Computed values

CH₂NH₂ on Si-terminated tetragonal WSi₂(112) was studied in rev-vdW-DF2 (remark: this method missed its lab check), where its E_form (ref. CH₄(g), NH₃(g), H₂(g)) equals 0.29 eV.
Si–O scission by HF(aq) + H₃O⁺(aq) in borosilicate glass modeled as the SiF₃–OB(OH)₂ cluster (associative mechanism, 3 additional explicit waters, preformed etchant complex at 1 mol/L) was studied in ωB97M-V/SMD//B3LYP-D4 (remark: this method missed its lab check), where its ΔG(separated reactants → reactant complex) at 25 °C equals 29.3 kJ/mol, its first transition-state free energy with respect to infinitely separated reactants (silicon–fluorine bond formation and hydrogen transfer, 25 °C) equals 45.2 kJ/mol, its ΔG(INT1, adduct) at 25 °C relative to separated reactants equals 11.2 kJ/mol, its relative Gibbs energy of the adduct INT2 (25 °C, separated reactants as zero) equals 8.8 kJ/mol, its free energy of the third transition state (Si-O bond breaking) with respect to the isolated reactants at 25 °C equals 17.1 kJ/mol and its ΔG(separated reactants → product complex) at 25 °C equals 10.7 kJ/mol.
Within r2SCAN-D4//ωB97X-D3(BJ), the gas-phase dissociative electron attachment e⁻ + MoO2Cl2(SMe2) → MoO2Cl(SMe2) + Cl⁻ (remark: not checked against measurements) is found to have a thermodynamic energy threshold E_thr at 0 K of -0.01 eV.
Cl substituting for Si at the coincidence interface of B20 CoSi(001) with Ti(0001) (substituting for Si 0.2 Å from the interface plane, towards the Ti, one solute atom per 1.15 nm², matched at 6:15 surface cells, rotated by 0°, Ti strained by 3.4% and -0.5%) was studied in DFT (r2SCAN) (remark: not checked against measurements; an idealized interface, with no sites tried inside the Ti; the partner has distorted; a lower structure may exist; a lower, rearranged form isn't counted; the host has moments that may be an artifact; the interface was relaxed in a higher electronic state; the solute relaxes over 1 Å off that site), where its segregation energy E_seg (zero: solute substituting in bulk CoSi, negative: bound) equals -3.02 eV.
Within DFT (r2SCAN), a substitutional niobium impurity at the carbon site in beta-carborundum (q = +1, with off-site relaxation of the niobium atom) is found to have an interatomic distance from Nb to each of its 3 nearest Si among the neighbours of Nb and of its original site of 2.29 Å, a Nb–Si stretching force constant for the 3 nearest Si atoms among the neighbors of Nb and of its initial site of 17.8 eV/Å², an interatomic distance from Nb to each of its 3 nearest C among the neighbours of Nb and of its original site of 2.38 Å, a Nb–C stretching force constant for the 3 nearest C atoms among the neighbors of Nb and of its initial site of 5.3 eV/Å², a niobium–silicon separation for the 4th closest Si in the combined coordination environment of Nb and its unrelaxed site of 2.70 Å and a Nb–Si stretching force constant for the 4th nearest Si among the neighbors of Nb and of its initial site of 5.1 eV/Å².
Within PBE0-D3(BJ)//ωB97X-D3(BJ), the product complex of the gas-phase protolysis Ni(CH2CHCH2)Cp + CH3OH → Ni(CH3O)Cp + CH3CHCH2 (in the singlet electronic state) (remark: not checked against measurements) is found to have an enthalpy relative to the separated reactants at 298 K of -0.6 kJ/mol.
Cl_O in amorphous In-Ga-Zn-O (In:Ga:Zn = 2:1:1) (4-fold O site, pre-defect distances 1.99/2.02 Å to Zn and 2.15/2.17 Å to In) was studied in HISS (remark: a learned potential made the glass; not checked against measurements; one site in one model; includes a lasting rearrangement of the glass), where its (+1/−1) defect level below the bottom of the conduction band equals -0.10 eV.
A substitutional boron impurity at the germanium site in quartz-type germanium oxide (charge 0, spin 1/2, about C1 symmetry, nucleus: Ge with 4 O at 1.74 Å, 4.43 Å from the atom with the most spin) was studied in hybrid DFT (HSE06) (remark: the isotropic part lacks core polarization), where its ⁷³Ge Fermi contact hyperfine interaction equals 0.79 MHz and its uniaxial part (A∥ − A_iso)/2 of the Ge-73 hyperfine tensor equals -0.01 MHz.
a short-circuited IrO₂(101)/AlN(0001)/IrO₂(101) capacitor with a wurtzite film and O-terminated electrodes (monodomain film of 8 cation layers, rutile IrO₂ electrodes strained to the film lattice) was studied in r2SCAN+rVV10 (remark: not checked against measurements), where its bulk ⟨Δz⟩ (mean out-of-plane polar cation–anion offset) equals 0.59 Å.
Within a collision-limit estimate on ωB97M-V//PBE0-D3(BJ) with Lindemann falloff, the gas-phase reaction NH3 → NH2 + H (remark: not checked against measurements) is found to have an upper-limit log10 k (k in s⁻¹) at 300 °C with 100 Pa of N₂ as bath gas of -29.6.
Within r2SCAN+rVV10 on rescaled PBEsol geometries, ruthenium as a solute on the (111) face of cubic copper (Cu) (Fm3̄m) (Ru substituting for an edge Cu atom of the close-packed B-type step (triangular microfacet) on unreconstructed vicinal (332), terrace width 11.7 Å, one Ru per 7.6 Å of step) (remark: relaxed with another moment than this method's) is found to have a magnetic moment on the Ru atom of 1.6 Bohr magnetons.
Within optB88-vdW//r2SCAN+rVV10, the reaction O-H* + MoCl5 → O-MoCl4* + HCl at a full inhibitor layer of aniline (bound by aniline + OH* → C6H6N* + H2O; 4.2 per nm²), less one molecule per cell, on Cu₂O(100) with 5.6 bridging OH/nm² (model of native copper oxide) (cell footprint 1.43 nm²) (remark: not checked against measurements; an unconfirmed saddle; the adsorbed precursor is ionized, so this holds only at about one per cell) is found to have an activation energy from the adsorbed state of 1.28 eV.
Within scalar-relativistic CCSD(T), an isolated pair of neutral Ti and In atoms (lowest electronic state found, spin-unrestricted) (remark: unlike r2SCAN's) is found to have a net number of unpaired spins at a separation of 2.4 Å of 3.
the reaction CoH(CO)₂(g) + e⁻ → CoH(CO)(g) + CO⁺(g) + 2e⁻ was studied in ωB97M-V//ωB97X-D3(BJ) (remark: not checked against measurements), where its thermodynamic energy threshold E_thr at 0 K equals 14.99 eV.
A substitutional iridium impurity at the gallium site in gallium(III) arsenide (GaAs) was studied in hybrid DFT (HSE06), where its nearest-neighbour Ir–As distance, charge state -1 equals 2.37 Å and its displacement of Ir from the lattice site in charge state -1 equals 0.19 Å.
Within r2SCAN-D4//ωB97X-D3(BJ), electron-impact cracking of WF(OH) gas to WF⁺ + OH + 2e⁻ (remark: not checked against measurements; a ground state's spin is unsure) is found to have a thermodynamic energy threshold E_thr at 0 K of 13.05 eV.
Within DFT (r2SCAN), H_i in a-InGaZnO₄ (quench rate 270 K/ps) (q = -1, H–In = 1.73 Å, nearest O at 2.83 Å from H) (remark: a learned potential made the glass; this method's wavenumbers just missed their lab check) is found to have a highest hydrogen mode frequency, harmonic of 1775 cm-1 and a Bader charge on H of -0.33 e.
Within r2SCAN+rVV10, m-phase HfO₂ (P21/c) with a cerium content of 12.5% of all cations (unstressed, disorder represented by a single Hf₂₈Ce₄O₆₄ quasirandom cell) is found to have a mean strain-clamped static permittivity, electronic plus ionic of 19.1, a lowest principal low-frequency permittivity at constant strain, electronic plus ionic of 16.2, a middle eigenvalue of the static dielectric tensor at fixed strain of 19.7 and a maximum principal static dielectric constant, strain-clamped of 21.5.
The reaction CHO2* + H* → H2 + CO2* at a full inhibitor layer of HCOOH (bound by HCOOH + OH* → CHO2* + H2O; 4.5 per nm²) on a-Al₂O₃ with a surface OH coverage of 7.2 per nm² (cell footprint 1.11 nm²) was studied in r2SCAN+rVV10 (remark: this method missed its lab check on layers' densities and losses; a product that is written as adsorbed lies loose; one patch of a glass that a learned potential made; other bonds change too; the initial surface has a lower form; the slab has a lower form), where its E_rxn, separated final state equals 1.01 eV.
gas-phase elimination of atomic chlorine from ZrCl₄⁺ yielding ZrCl₃⁺ was studied in ωB97M-V//ωB97X-D3(BJ) (remark: not checked against measurements), where its fragmentation energy at 0 K equals 1.45 eV.
an MFM capacitor at 0 V (ferroelectric: tetragonal P4mm BaTiO₃ (001), both electrodes: Fe (001)) (17 cation-containing layers, TiO₂ facing the electrodes, body-centred cubic Fe strained into registry with the film, atomically abrupt, monodomain) was studied in LDA on r2SCAN+rVV10 geometries (remark: not checked against measurements; carriers spilled into the film in r2SCAN+rVV10, so barriers and fields reflect a pinned band edge, not the interface), where its E_⊥ in the film (normal to the film plane, negative if opposing P) equals -0.9 MV/cm.
Within HSE06 on r2SCAN geometries, a Zn atom (bonded to 4 O; 3.94 Å from the defect) at an O vacancy (charge +2; the missing O was bonded to 3 In and 1 Zn; nearest metals Zn at 2.1 Å, In at 2.2 Å, In at 2.5 Å, In at 2.7 Å and Zn at 3.4 Å) in amorphous In-Zn mixed oxide with a molar In-to-Zn ratio of 1:1 (remark: such values missed their lab check; a learned potential made the glass) is found to have a QCC C_Q for Zn-67 of -7.5 MHz.
the surface reaction CH₃CH₂CH₂CH₂_ads → CH₃CH₂CH₂CH_ads + H_ads on single-crystal Co(0001) was studied in RPBE//rev-vdW-DF2, where its reaction barrier measured from the adsorbed reactant equals 0.53 eV.
Within r2SCAN+rVV10, the band of the bend of H bonded to two Si (one mode per cell) at the reacting site after the step SiH3* → SiH* + H2(g) (at two bonded surface atoms (Si-SiH3 and Si-H)) on H/Si(110) (H-capped everywhere but the reacting site) (cell covering 1.3 square nanometres) (remark: the product may have lower forms) is found to have a harmonic frequency ω of 684 cm-1 and a vibrational wavenumber in the harmonic approximation with hydrogen exchanged for deuterium of 495 cm-1.
Within r2SCAN+rVV10, the etch step *NbCl + *Cl → NbCl2(g) (the Nb is an adatom, and takes Cl from the terrace) on Nb(110) with 3.3 Cl per nm² on its terrace (1.23 nm² cell) (remark: not checked against measurements; the open-shell product is less sure; the saddle may be that of another motion) is found to have a maximum energy climb along the path through desorption, from any state to a later one of 5.36 eV.
Within DFT (LDA), a rutile cell of 16 TiO₂ formula units with 2 Ti replaced with Lu and 1 O atom removed (lowest-energy configuration found, relaxed to zero stress, space group P1, parent rutile axes with a ≤ b) (remark: not checked against measurements; the rutile cell can't hold a distortion that may lower it; the cell is polar, so this may be a frozen ferroelectric's response; undoped rutile TiO2 comes out much too soft; includes local shifts around the defects) is found to have a formal-charge ionic polarization of 9.1 μC/cm2.
O interstitial in 1:1:4 (In:Ga:Zn) amorphous In-Ga-Zn oxide (avg. over sites) was studied in HISS (remark: a learned potential made the glass; not checked against measurements, and a related check on crystals missed), where its (0/−2) defect level below the bottom of the conduction band equals 1.44 eV and its (0/−2) defect level above the top of the valence band equals 1.83 eV.
the reaction Ru(CH3NC(CH3)NCH2)(Me-amd)(CO)2* → Ru(Me-amd)(CO)2* + CH3NC(CH3)NCH2* on Ru(10-11) (Me-amd: N,N'-dimethylacetamidinate) was studied in RPBE//rev-vdW-DF2 (remark: the top lies below the separated reactants or products), where its reaction barrier measured from the adsorbed reactant equals -0.39 eV.
a free-standing (100) film of 6 cation layers cut from brookite (Pbca) TiO2 (indexed on a 9.2 × 5.4 × 5.1 Å cell, with 1 × (O replaced by NH) on each face per 28 Å² cell) was studied in r2SCAN+rVV10 (remark: not checked against measurements; sensitive to the arrangement of H; the k-mesh can miss a band edge), where its electron affinity from the bulk CBM, averaged over both surfaces equals 4.24 eV.
the gas-phase ion-pair formation e⁻ + CH3CF3 → CF3⁻ + CH3⁺ + e⁻ (parent molecule: 1,1,1-trifluoroethane) was studied in r2SCAN-D4//ωB97X-D3(BJ) (remark: not checked against measurements), where its thermodynamic energy threshold E_thr at 0 K equals 12.66 eV.
Within DFT (PBEsol), Ir_5/ZnO(101̄0) (wurtzite, bare surface) (unreacted adsorbed state) (remark: the same calculation in r2SCAN+rVV10 missed its lab check; a larger cell may hold a lower, longer shape; rests on an intact structure that is metastable against reacting with the surface; the flat form isn't level) is found to have an energy of the heaped or upright form less the flat-lying form of 0.31 eV.
aqueous Si–N bond cleavage in Si(NHSiH₃)(NH₂)₂-NH₂ (Si3N4 cluster model) by H2O with the assistance of H₃PO₄ (1 M etchant, 3 more waters treated explicitly, associative channel) was studied in ωB97M-V/SMD//B3LYP-D4 (remark: this method missed its lab check; in ωB97M-V/SMD it lies below a neighboring minimum, so is no barrier from that side), where its TS2 free energy vs. free reactants (2 H transfers, 25 °C) equals -20.0 kJ/mol.